1. V4SnC2Se [P-6m2]: DFT (r2SCAN) heat of formation -0.54 eV per atom
2. trigonal PtSn4 [P3121, trigonal]: hybrid DFT (HSE06) heat of formation -0.25 eV per atom
3. hexagonal Pt7Ge3Si [P-6m2, hexagonal]: DFT (r2SCAN) (remark: doubtful: it relaxed to a cell whose proportions differ from the given one's by over 8%) heat of formation -0.30 eV per atom
4. Hf2GaN [R3m]: DFT (r2SCAN) heat of formation -1.25 eV per atom
5. orthorhombic AgZnCdTlS4 [Aem2, orthorhombic]: AM05 (remark: doubtful: it includes the strain energy of another functional's geometry) heat of formation -0.38 eV per atom
6. triclinic C5H9F4Hg2NO2 [P1, triclinic]: DFT-LDA (remark: doubtful: it includes the strain energy of another functional's geometry) heat of formation -0.77 eV per atom
7. orthorhombic Y2Ru3RhB4C2 [C222, orthorhombic]: MACE-MPA-0 (machine-learned potential) heat of formation -0.41 eV per atom
8. rhombohedral Pb2Ge5SeTe6 [R3m, rhombohedral]: DFT (r2SCAN) (remark: doubtful: it includes the strain energy of another functional's geometry) heat of formation -0.15 eV per atom
9. trigonal Pb5MgSe3Te3 [P3m1, trigonal]: DFT-LDA (remark: doubtful: it includes the strain energy of another functional's geometry) heat of formation -0.53 eV per atom
10. orthorhombic CPb3 [Pmmn, orthorhombic]: TPSS (remark: doubtful: it includes the strain energy of another functional's geometry) heat of formation 0.88 eV per atom
11. orthorhombic WCuAl [Imma, orthorhombic]: DFT-LDA (remark: doubtful: it includes the strain energy of another functional's geometry) heat of formation -0.11 eV per atom
12. trigonal NbRe2S2Se4 [P3m1, trigonal]: DFT-LDA (remark: doubtful: it includes the strain energy of another functional's geometry) heat of formation -0.49 eV per atom
13. Mg2ZnS2Se [I4mm]: DFT (PBEsol) heat of formation -1.08 eV per atom
14. orthorhombic Ru2PtMn [Pmmm, orthorhombic]: hybrid DFT (HSE06) (remark: doubtful: it includes the strain energy of another functional's geometry) heat of formation 0.08 eV per atom
15. VMo8 [I4/mmm]: hybrid DFT (HSE06) heat of formation -0.06 eV per atom
16. ZrCo2Sb [P63/mmc]: hybrid DFT (HSE06) heat of formation -0.19 eV per atom
17. rhombohedral NaDySSe [R3m, rhombohedral]: SevenNet-0 (machine-learned potential) heat of formation -1.79 eV per atom
18. orthorhombic Cu3In2Ag [Amm2, orthorhombic]: PET-OMAD-S (machine-learned potential) heat of formation 0.05 eV per atom
19. Al3NAs2 [P3m1]: DFT (PBEsol) heat of formation -0.41 eV per atom
20. hexagonal Ti3Pd2PtIn3 [P-62m, hexagonal]: DFT (PBEsol) heat of formation -0.49 eV per atom
21. Ag2CdGeS4 [I-42m]: hybrid DFT (HSE06) heat of formation -0.43 eV per atom
22. orthorhombic Sc2Mn4SiGeC2 [Amm2, orthorhombic]: DFT (r2SCAN) heat of formation -0.44 eV per atom
23. tetragonal HfNbZn6 [P4/mmm, tetragonal]: SevenNet-l3i5 (machine-learned potential) heat of formation -0.18 eV per atom
24. tetragonal ScCrIr6 [P4/mmm, tetragonal]: DFT-LDA heat of formation -0.43 eV per atom